Calculated properties

Calculations on migration of gold in the plane of the coincidence interface between Rh(111) and the Ti-terminated (111) face of TiN (16:13 coincidence cell, rotation angle 13.9°, TiN strained by -0.4% and -0.4%) with GGA-PBEsol (remark: the same calculation in r2SCAN missed its lab check; an idealized interface) yield an energy of substitutional Au above the most favourable Au configuration there of 0.00 eV.